Calculated properties

According to r²SCAN, an In atom (neighbours O at 2.05, 2.08, 2.08, 2.27 and 2.48 Å; nearest metal In at 3.17 Å; 4.04 Å from the defect) at an O vacancy (charge +1; the missing O was bonded to 2 In and 1 Zn; nearest metals In at 2.0 Å, In at 2.1 Å, Zn at 2.1 Å, Ga at 2.9 Å and Zn at 3.4 Å) in amorphous InGaZnO4 generated with a cooling rate of 3 K/ps (remark: not checked against measurements; a learned potential made the glass; this method's Ga and In couplings were 30 to 70% too small in two measured radicals; the isotropic part lacks core polarization; this form is never the stable one in HSE06) has an isotropic ¹¹⁵In hyperfine coupling of 147 MHz, a principal ¹¹⁵In hyperfine value (smallest in size) of 142 MHz, a principal ¹¹⁵In hyperfine value (middle in size) of 143 MHz and a principal ¹¹⁵In hyperfine value (largest in size) of 154 MHz. At the r²SCAN + dilute-defect thermodynamics with r²SCAN vibrations level, Co(i) in cubic CoSi (P213) (in an open site, not as a dumbbell, lowest such form found) (remark: not checked against measurements; the vibrations' electronic state is unsure) shows a log10 of the equilibrium concentration per lattice site at 400 °C (stoichiometric crystal) of -31.0, a log10 of the equilibrium concentration per lattice site at 400 °C (0.2 at.% excess Co) of -28.4 and a log10 of the equilibrium concentration per lattice site at 400 °C (0.2 at.% excess Si) of -36.3. At the r²SCAN level, an isolated [110] wire in vacuum, 0.95 nm in diameter, of cubic ScAl3 (Pm-3m) (24 atoms per repeat, as Al18Sc6, 300 K, current along the wire, by projection on atomic spheres) shows a share of the ballistic conductance (on the undercoordinated atoms) of 83.0 %. According to PBEsol (partly with r²SCAN force constants) + T-matrix and Boltzmann transport, Ge(Ga) in GaP (charge +1, no free-carrier scattering, 1e20 defects/cm³) (remark: the same calculation in r2SCAN missed its lab check on dopants that give free carriers; the defect's scattering is probably a little low) has a reduction of the lattice thermal conductivity at 300 K of 8.7 % and an added thermal resistivity at 300 K of 0.99 m K/kW. At the r²SCAN level, R3m InGaZnO4 with 25% of the In atoms replaced by Hf (3.1×10²¹ cm⁻³) (crystal with Ga and Zn in separate layers, periodic array of neutral dopants, at the undoped r2SCAN lattice, no spin-orbit coupling) (remark: not checked against measurements) shows a Fermi level above the conduction band edge (undoped host with as many electrons in rigid bands) of 1.979 eV and a density of states at the Fermi level (undoped host with as many electrons in rigid bands) of 3.4e+21 per eV per cm³. According to r²SCAN with spin–orbit coupling + Boltzmann transport with a constant mean free path, Mo2GaC MAX phase (P63/mmc) (r2SCAN structure) (remark: not checked against measurements) has a transverse orbital magnetoresistance Δρ/ρ (averaged over three axes, with field times mean free path at 100 T nm) of 2.2 %, a transverse orbital magnetoresistance Δρ/ρ (averaged over three axes, with field times mean free path at 1000 T nm) of 56 %, a longitudinal orbital magnetoresistance Δρ/ρ (averaged over three axes, with field times mean free path at 100 T nm) of 0.22 % and a longitudinal orbital magnetoresistance Δρ/ρ (averaged over three axes, with field times mean free path at 1000 T nm) of 4.4 %. According to RPBE//rev-vdW-DF2, orthorhombic RuB2 (remark: not checked against measurements; has imaginary modes) has a harmonic enthalpy of formation at 298 K of -0.300 eV/atom. At the PBEsol ΔSCF on r²SCAN+rVV10 geometries level, a surface Al atom (bonded to 5 O, and to O of the adsorbate; 1.9 Å below the adsorbate-free surface's top heavy atom) beside intact adsorbed tBuCOOH on a-Al2O3 functionalized with OH at 7.2 groups/nm² (coverage 0.90 per nm²) (remark: one small patch, and a learned potential made the glass; the surface is metastable, as it has a lower form) shows a core-level Al 2p3/2 binding-energy shift (relative to the substrate's own line) of 0.77 eV. According to rev-vdW-DF2, Zn_3 on clean monoclinic HfO2(-111) (lowest form found, unreacted with the surface) (remark: the same calculation in r2SCAN+rVV10 missed its lab check) has a binding energy per atom against isolated adatoms (positive if bound) of 0.11 eV, an energy to detach one atom as an isolated adatom of 0.27 eV, an energy per atom relative to the bulk metal of 0.74 eV and a binding energy per atom against free atoms (positive if bound) of 0.37 eV. According to HSE06 on r²SCAN geometries, a Zn atom (bonded to 4 O; to 5 O without the defect; 2.13 Å from the defect) at an O vacancy (charge 0; the missing O was bonded to 2 In and 1 Zn; nearest metals In at 1.7 Å, In at 1.9 Å, Zn at 2.1 Å, In at 3.4 Å and In at 3.5 Å) in non-crystalline In–Ga–Zn oxide with [In]:[Ga]:[Zn] = 10:1:1 (remark: such values missed their lab check; a learned potential made the glass; it may ionize in a larger cell) has a quadrupole coupling C_Q of ⁶⁷Zn of 19.1 MHz. According to ωB97M-V//ωB97X-D3(BJ), the gas-phase dissociation SiH3(Me-amd)⁺ (rearranged) → SiH2(Me-amd) + H⁺ (Me-amd: N,N'-dimethylacetamidinato) (remark: not checked against measurements) has a dissociation energy at 0 K of 10.09 eV. At the r²SCAN+rVV10 level, the reaction Si-O + H2O → Si-OH + H-O of one molecule with one Si-O bond in amorphous SiO2 with one OH group to six Si (modelled as Si36O75H6) (at one 1.63 Å bond picked for a low transition state, with the attacked Si bonded to 4 O, and the leaving O to 2 Si at an angle of 138° to the bond, in the product) (remark: the glass is a bond-switching model) shows a Bader charge of the attacked Si of 3.26 e, a Bader charge of the leaving O of -1.52 e, a Bader charge of the molecule's O of -1.45 e and a Bader charge of the transferred H of 0.69 e. At the RPBE//rev-vdW-DF2 level, SiI3CH3* → CH3* + SiI3* on Si-terminated tetragonal MoSi2(112) (remark: the surface itself rearranges; only an estimate, as no saddle converged; further bonds break past the saddle) shows an energy of the transition state relative to the gas-phase reactant of 1.06 eV. At the r²SCAN level, zinc- and zirconium-codoped wurtzite AlN, with 16.7% and 16.7% of cation sites occupied, respectively (stress-free, one quasi-random Al32Zn8Zr8N48 cell) (remark: the same calculation in r2SCAN+rVV10 missed its lab check) shows an electromechanical coupling kt² of 11.0 %. According to r²SCAN+rVV10, SiH3(NEt2) adsorbed on bare Rh(111) (coverage 1.01 per nm², reacted: split into SiC4H10N (on Rh) and 3 × H (on Rh), 3 Si-H bonds opened) has a nonlocal dispersion term of the adsorption energy of -0.64 eV. At the ωB97M(2)//PBE0-D3(BJ) level, the gas-phase reaction MoO2Cl2 + NH3 → MoO2Cl(NH2) + HCl (remark: not checked against measurements; the barrier from the reactants' complex may be much higher) shows an activation enthalpy at 298 K (one step, from separated reactants) of 72.7 kJ/mol. At the r²SCAN+rVV10 level, a slab model of the tetragonal ZrO2 (101) surface (P42/nmc, free-standing, 5 cation layers) (indexed on a 3.6 × 3.6 × 5.2 Å cell, with 1 HCl taken up on each face per 45 Å² cell) (remark: not checked against measurements) shows a mean bond length of Cl bound to 1 cation (at the surface) of 2.45 Å, a mean Bader charge of Cl bound to 1 cation (at the surface) of -0.67 e, a mean bond length of O bound to 3 cations (at the surface) of 2.16 Å, a mean Bader charge of O bound to 3 cations (at the surface) of -1.33 e, a mean bond length of O bound to 4 cations (at the surface) of 2.22 Å and a mean Bader charge of O bound to 4 cations (at the surface) of -1.34 e. At the PBEsol ΔSCF on r²SCAN geometries level, the Sn(Ga)-N(i) complex in GaN (charge 0, atom: N with 1 N at 1.57 Å, 2 Ga at 1.83 to 2.00 Å and 1 Sn at 2.08 Å, part of the defect) (remark: such values missed their lab check) shows a core-level N 1s binding-energy shift (relative to the perfect crystal) of -0.31 eV. At the HSE level, Vac(Al) in AlN (in its lowest form at each charge) (remark: not checked against measurements) shows a change in formation energy at a hydrostatic volume change of -1.5% (charge -3, Fermi level at the valence band top) of 129 meV, a change in formation energy at a hydrostatic volume change of +1.5% (charge -3, Fermi level at the valence band top) of -145 meV, a change in formation energy at -2% biaxial strain in the (001) plane (charge -3, Fermi level at the valence band top) of 910 meV, a change in formation energy at +2% biaxial strain in the (001) plane (charge -3, Fermi level at the valence band top) of -1072 meV, a change in formation energy at -1% strain under uniaxial stress along [100] in the most favourable orientation (charge -3, Fermi level at the valence band top) of 182 meV and a change in formation energy at +1% strain under uniaxial stress along [100] in the most favourable orientation (charge -3, Fermi level at the valence band top) of -194 meV. According to LDA on r²SCAN+rVV10 geometries, a free-standing (-111) film of 5 cation layers cut from monoclinic (P21/c) Hf0.5Zr0.5O2 (Hf and Zr in alternate planes, with 1 × (O replaced by 2 F) on each face per 44 Å² cell) (remark: not checked against measurements) has a surface energy (mean of both faces, relative to the crystal and free HF and H2O at 0 K) of 0.42 J/m², an energy relative to the bulk monoclinic (P21/c) phase and free HF and H2O at 0 K of 114.8 meV per cation, an energy change from the bare film (per O replaced by 2 F, taking up HF and giving off H2O, negative if favorable) of -2.534 eV and a magnitude of the difference between its faces' vacuum levels of 0.08 eV. At the PBEsol ΔSCF on HSE06 geometries level, a Si atom (bonded to 2 O at 1.63 to 1.77 Å with an angle of 102°; 3.3 Å from the defect's centre; 2.5 Å into the amorphous SiO2 from the interface) at interstitial Hf (charge +2; 1.0 Å into the amorphous SiO2 from the interface) in a stack of monoclinic HfO2(001)/amorphous SiO2 stack (remark: atoms' shifts narrowly missed their lab check; one small model of the interface; includes a wider rearrangement of the stack; atoms move off their sites; a final state kept from drawing electrons into an empty level; the frozen core made Si's shifts 12% too large in test molecules) shows a core-level Si 2p binding-energy shift (relative to the same atom without the defect) of -0.35 eV, an initial-state part of the Si 2p shift (relative to the same atom without the defect) of -0.38 eV and a final-state (screening) part of the Si 2p shift (relative to the same atom without the defect) of 0.03 eV. According to r²SCAN, the N(C)-N(i) complex in 4H-SiC (4H polytype, charge 0, on the C site with 4 Si at 1.88 to 1.90 Å) has a Bader charge of Si (one atom 2.0 Å from the defect's centre) of 2.83 e, a Bader charge of Si (mean over 3 atoms 2.1 Å from the defect's centre) of 2.83 e, a Bader charge of C (mean over 4 atoms 3.0 Å from the defect's centre) of -2.72 e, a Bader charge of C (one atom 3.1 Å from the defect's centre) of -2.71 e, a Bader charge of C (mean over 7 atoms 3.2 Å from the defect's centre) of -2.75 e and a Bader charge of Si (one atom 3.7 Å from the defect's centre) of 2.74 e. According to r²SCAN + T-matrix and Boltzmann transport, Ag(C) in cubic C (Fd-3m) (neutral, 3 unpaired electrons) (remark: this method missed its lab check; leaves out scattering by the defect's spin or reorientation) has a threshold defect concentration (lowering the lattice thermal conductivity at 300 K by 10%) of 1.5e+18 cm⁻³ and a threshold defect concentration (lowering the lattice thermal conductivity at 300 K by 50%) of 2.1e+19 cm⁻³. According to optB86b-vdW on r²SCAN geometries, Si(i) in hexagonal AlTi2C (P63/mmc) (remark: not checked against measurements) has a solution energy (against bulk Si) of 0.08 eV.